amorphous SiO2 with 4.1 OH per nm², band of the umbrella of CH3 bonded to Si (2 modes per cell) at the reacting site after the step O-H* + SiMe3(NMe2) → O-SiMe2(NMe2)* + CH4, 1.5 nm² cell; r²SCAN+rVV10 (remark: not checked against measurements; one small patch, and a learned potential made the glass; noisy force constants; the product may have lower forms); infrared intensity (per cell, field normal to the surface): 2.2 km/mol
Sb in place of one Ta atom 4.2 Å below the Si-terminated TaSi2(10-12) surface; BEEF-vdW on rescaled rev-vdW-DF2 geometries (remark: the same calculation in rev-vdW-DF2 missed its lab check on pure metals; metastable, as a structure with a displaced host atom lies lower); substitution energy (Sb taken from gaseous SbH3 minus 3/2 H2, Ta returned to solid Ta): 4.00 eV
4H-carborundum (#186), Ca replacing Si, at the 2a Wyckoff position with 4 C nearest neighbours, average distance 1.88 Å; DD-RSH-CAM; distance from the Ca atom to its nearest neighbour, C (charge -2): 2.23 Å; displacement of the Ca atom from the lattice site (charge -2): 0.08 Å
pristine Ru(0001), bis(2,4-dimethylpentadienyl)ruthenium adsorbed on a full inhibitor layer of acetic acid (bound by AcOH → C2H3O2* + ½ H2; 7.6 per nm²), less one molecule per cell,, cell footprint 1.57 nm², gas pressure set to 10 Pa; transition-state theory on rev-vdW-DF2//r²SCAN+rVV10 (remark: not checked against measurements; with estimated vibrations); log10 of the equilibrium fractional coverage by the intact molecule, ignoring reactions (250 °C): -11.2
Y-doped wurtzite AlN with Y on 8.33% of cation sites, stress-free, one Al44Y4N48 SQS, homogeneous ferroelectric reversal along the path through the layered-hexagonal nonpolar reference; r2SCAN meta-GGA; spontaneous polarization (half the charge switched along c): 126.7 μC/cm²
amorphous InGaZnO4 quenched at 270 K/ps, In atom (bonded to 6 O at 2.15 to 2.35 Å), melt-quench model no. 5, without defects; r2SCAN meta-GGA (remark: such values missed their lab check, which had only other elements; a learned potential made the glass); quadrupole coupling C_Q of ¹¹⁵In: -158 MHz; field-gradient asymmetry η: 0.51
monoclinic hafnium(IV) oxide, Fe interstitial defect, charge +3, spin 3/2, about Ci symmetry, nucleus: O with 3 Hf at 2.07 to 2.08 Å, 3.63 Å from the atom with the most spin, mean of 2 alike; PBEsol on HSE06 geometries; isotropic ¹⁷O hyperfine coupling a: -0.61 MHz; axial ¹⁷O hyperfine coupling b (A∥ = a + 2b): -0.62 MHz; net spin on the atom (in its Voronoi cell): 0.008 electrons
V_O + F near the interface of a-HfO2 on a-InGaZn4O7, in the amorphous InGaZn4O7, 2.7 Å away from interface 1; HSE06 hybrid DFT (remark: one site in one model; includes a wider rearrangement of the stack; a lower structure may be missing; not checked against measurements); binding energy (positive if bound) relative to interstitial F 6.1 Å into the amorphous InGaZn4O7 (Fermi level at the VBM of amorphous InGaZn4O7): 1.10 eV; binding energy (positive if bound) relative to interstitial F 6.1 Å into the amorphous InGaZn4O7 (Fermi level at mid-gap of amorphous InGaZn4O7): 1.10 eV; binding energy (positive if bound) relative to interstitial F 6.1 Å into the amorphous InGaZn4O7 (Fermi level at the CBM of amorphous InGaZn4O7): 1.10 eV
amorphous indium gallium zinc oxide with an atomic ratio of In:Ga:Zn = 3:1:1, O atom (bonded to 2 In, 1 Ga and 1 Zn; 3.16 Å from the defect) at interstitial H (charge -1; as a hydroxyl; nearest metals Zn at 2.3 Å, Zn at 2.4 Å, Ga at 2.5 Å, Ga at 2.6 Å and In at 2.6 Å); HSE06 on r²SCAN geometries (remark: such values missed their lab check; a learned potential made the glass; it may ionize in a larger cell; metals trap two of the electrons, and in HSE06 such forms are almost never as stable as charge +1); quadrupole coupling C_Q of ¹⁷O: -2.22 MHz
CH3Cl adsorbed on Si-terminated HfSi(210) (axes b < c < a); rev-vdW-DF2 (remark: this method missed its lab check on binding energies); harmonic free energy of adsorption at 10 Pa (200 °C): 0.32 eV; harmonic free energy of adsorption at 10 Pa (300 °C): 0.54 eV; harmonic free energy of adsorption at 10 Pa (400 °C): 0.75 eV
cyclo[CCH(O)CH2CH2CCHCH2CH]* → CCHCH2CHCCH2CH2CHO* on Ir(111); harmonic transition-state theory on optB88-vdW//rev-vdW-DF2 (remark: the same calculation in rev-vdW-DF2 missed its lab check on barriers); log10 of the forward rate constant in s⁻¹ (200 °C): 4.6; log10 of the forward rate constant in s⁻¹ (300 °C): 6.2; log10 of the forward rate constant in s⁻¹ (400 °C): 7.4; log10 of the backward rate constant in s⁻¹ (300 °C): 5.3
a single Ir adatom on Cu(111), unreacted with the surface; GGA-PBEsol (remark: the same calculation in r2SCAN+rVV10 missed its lab check); binding energy against the free atom (positive if bound): 4.90 eV
OH-functionalized Si(100)-(2×1) with one OH/H pair on each dimer, identically oriented throughout the row, reaction O-H* + SiCl4 → O-SiCl3* + HCl (first ligand exchange), lateral cell size 1.18 nm²; HSE06-D3(BJ)//r²SCAN+rVV10 (remark: r2SCAN+rVV10 missed its lab check on barriers); activation barrier (from the adsorbed state): 0.56 eV; transition-state energy (relative to the separated reactants): 0.13 eV; reverse barrier (from the adsorbed products): 0.97 eV; overall barrier (largest rise from any state to a later one, desorption included): 0.56 eV
amorphous In-Ga-Zn oxide (In:Ga:Zn = 10:1:1), O atom (bonded to 3 In at 2.04 to 2.09 Å), defect-free, quenched sample 4; HSE06 on r²SCAN geometries (remark: such values missed their lab check; a learned potential made the glass; the sign means little, as η is near 1); quadrupole coupling C_Q of ¹⁷O: 2.25 MHz
amorphous indium gallium zinc oxide with an atomic ratio of In:Ga:Zn = 2:1:1, O atom (bonded to 1 In and 2 Ga; 2.91 Å from the defect) at interstitial H (charge -1; as H on metal; nearest metals In at 1.9 Å, In at 2.0 Å, Ga at 3.2 Å, Ga at 3.3 Å and In at 3.3 Å); HSE06 on r²SCAN geometries (remark: such values missed their lab check; a learned potential made the glass; usually not the lowest form at this charge); quadrupole coupling C_Q of ¹⁷O: 5.62 MHz
(2×1) oxygen-covered Mo(110) surface (½ ML in threefold sites), reaction aniline → NHPh* + H* (by N-H scission, on the surface's metal atoms), cell footprint 1.12 nm², gas pressure set to 10 Pa; transition-state theory on r²SCAN+rVV10 (remark: this method missed its lab check on sticking probabilities; assumes that the H is carried off); log10 of the net rate per site in s⁻¹, ignoring competing reactions (150 °C): 1.2; log10 of the net rate per site in s⁻¹, ignoring competing reactions (250 °C): 1.9; log10 of the net rate per site in s⁻¹, ignoring competing reactions (350 °C): 1.5; log10 of the net rate per site in s⁻¹, ignoring competing reactions (450 °C): 1.2
Be/O co-doped Al0.67Sc0.33N (8.33% Be on metal sites, 8.33% O on anion sites) constrained to the flat-layered hexagonal geometry, fully relaxed, single Al28Sc16Be4N44O4 SQS; GGA-PBEsol (remark: not checked against measurements); energy relative to the wurtzite phase: 57.6 meV per formula unit
defective α-AlF3(01-12) surface with one AlF3 added as an ad-unit, reaction Al(CH3)2* + F* + Al(CH3)3(g) → Al(CH3)3* + AlF(CH3)2(g) at the added Al atom (originally bonded to 5 F), A = 1.92 nm² per surface cell; rev-vdW-DF2//r²SCAN+rVV10 (remark: not checked against measurements; a state may be metastable); reaction energy of the ligand's uptake: 0.74 eV
[Cr(NH3)(H2O)5]3+ = [Cr(NH3)(OH)(H2O)4]2+ + H+ (aqueous); r²SCAN-D4/SMD//B3LYP-D4 with 12 explicit outer waters (remark: the same calculation in ωB97M-V/SMD missed its lab check; the method's mean absolute error on like measurements is 2.6 log units); pKa at 25 °C: 0.5
In2O3 with an amorphous structure, In atom (bonded to 5 O; 3.80 Å from the defect) at interstitial H (charge +1; as a hydroxyl; nearest metals In at 2.7 Å, In at 2.7 Å, In at 2.8 Å, In at 3.1 Å and In at 3.3 Å); HSE06 on r²SCAN geometries (remark: such values missed their lab check, which had only other elements; a learned potential made the glass; includes a lasting rearrangement of the glass); quadrupole coupling C_Q of ¹¹⁵In: -121 MHz
sublimation Li8(OtBu)8(s) → Li8(OtBu)8(g), 1 formula unit per primitive cell of the I-4 molecular crystal; rev-vdW-DF2 (remark: this method missed its lab check on differences between like compounds; the crystal's structure is less sure, from a coarse mesh); change in zero-point energy on sublimation: -3.2 kJ/mol
first intermediate in the aqueous cleavage of the Si-N bond of SiCl(OH)2-NHSiH3 (a cluster model of nitride with leftover Cl) by H3PO4, 3 further explicit waters, etchant at 1 mol/L, associative path; at this point: adduct; ωB97M-V/SMD//B3LYP-D4; Si-N Wiberg bond order (bond to the leaving group): 0.81; intrinsic atomic orbital charge on the central Si: 1.76 e; intrinsic atomic orbital charge on the leaving N: -1.19 e
hawleyite (cadmium monosulfide), Sn replacing S, each chemical potential set to the energy per atom of the pure element; rev-vdW-DF2 with HSE06 band edges (remark: not checked against measurements); formation energy with Fermi level in mid gap: 3.49 eV; most stable charge with Fermi level in mid gap: 1 e
the gas-phase ligand exchange NbBr5 + BH3 → NbHBr4 + BH2Br; ωB97X-D3(BJ); reaction entropy at 298 K and 1 bar: 27.5 J/(mol K); zero-point contribution to the reaction enthalpy: 3.9 kJ/mol
amorphous indium gallium zinc oxide with an atomic ratio of In:Ga:Zn = 2:3:1, Zn atom (bonded to 4 O; 3.52 Å from the defect) at an O vacancy holding one H (charge -1; as H on metal; the missing O was bonded to 1 In and 2 Ga; nearest metals Ga at 2.0 Å, In at 2.1 Å, Ga at 2.2 Å, Ga at 2.6 Å and Ga at 3.4 Å); r2SCAN meta-GGA (remark: not checked against measurements; a learned potential made the glass; it may ionize in a larger cell; metals trap two of the electrons, and in HSE06 such forms are almost never as stable as charge +1; without the cell's charged background, about 0.2 eV higher per unit of positive charge; with the core hole its sign may differ); initial-state Zn 1s binding-energy shift (relative to its element's mean in the defect-free film): 0.04 eV; initial-state Zn 1s binding-energy shift (relative to the same atom without the defect): 0.12 eV
self-trapped holes (a peroxide at charge +2) in amorphous In-Ga-Zn oxide (In:Ga:Zn = 4:1:1), on atoms within a few Å of an O site at the top of the valence band, originally bonded to Zn at 2.01 Å, Zn at 2.02 Å, In at 2.13 Å, In at 2.27 Å, Fermi level at the conduction band minimum, against the perfect film; HSE06 hybrid DFT (remark: a learned potential made the glass; not checked against measurements, and a related check on crystals missed; one site in one model); formation energy (charge +2): 2.17 eV
Pd adatom on the Pd-terminated (10-11) surface of Fe2P-type Pd2Si, lowest-energy termination, no surface reconstruction; RPBE (remark: the same calculation in r2SCAN missed its lab check on pure metals' adatoms; the crystal distorts easily, so it may depend on the cell; the path runs obliquely to this direction); migration barrier (along [010]): 0.91 eV; migration barrier (across [010]): 0.91 eV
freestanding (111)-oriented Hf0.5Zr0.5O2 thin film 5 cation layers thick, cut from the ferroelectric orthorhombic Pca2_1 phase, slab with 1 additional O per side in a 45 Å² cell forming surface peroxide, c as the polar axis, Hf planes alternating with Zr planes; r²SCAN+rVV10 (remark: not checked against measurements); energy of the crystal that it was cut from relative to the bulk monoclinic (P21/c) phase: 38.7 meV per cation; vacuum level at the polarization's positive face minus that at its negative face: -1.89 eV; change in ionisation energy from the bare film (from the bulk band edge, mean of both faces): 0.14 eV
zinc-blende-type AlN alloyed with Mg and Si at cation fractions of 16.7% and 16.7%, respectively, fully relaxed, single Al32Mg8Si8N48 SQS; r²SCAN+rVV10; effective coordination number of N: 3.7; mean bond length of N: 1.873 Å
the reaction CHC* → C2* + H* on Al-terminated γ-TiAl(110); r²SCAN+rVV10//rev-vdW-DF2 (remark: the same calculation in rev-vdW-DF2 missed its lab check; the slab's lower magnetic state isn't used); activation barrier from the adsorbed reactant: 1.41 eV
MoF3* on Si-terminated Mo3Si(110); detailed balance with unit sticking on RPBE//rev-vdW-DF2 (remark: the same calculation in rev-vdW-DF2 missed its lab check on binding energies); log10 of the desorption rate constant in s⁻¹ (200 °C): -8.7; log10 of the desorption rate constant in s⁻¹ (300 °C): -4.1; log10 of the desorption rate constant in s⁻¹ (400 °C): -0.8
added nitrogen atom in amorphous Ru50Ta50, mean across supercells, equilibrium occupancy θ = 0.5 at the most stable site, ideal N2 gas; PBEsol on rescaled r²SCAN geometries (remark: not checked against measurements; a learned potential made the glass); log10 of the gas pressure in bar (25 °C): -61.7; log10 of the gas pressure in bar (100 °C): -47.4; log10 of the gas pressure in bar (400 °C): -22.3